stepped silicon (001)-(2×1) surface, rebonded SB edge structure, all other surface sites capped by H, reaction CH3* + H* → CH4(g) (recombinative desorption) at two neighbouring rebonded atoms at a step's foot (Si-CH3 and Ge-H), 4.73 nm² cell by r2SCAN+rVV10 (remark: a state with two lone dangling bonds may have a lower, spin-polarized form) → zero-point correction to the reaction energy (to the separated products) 0.01 eV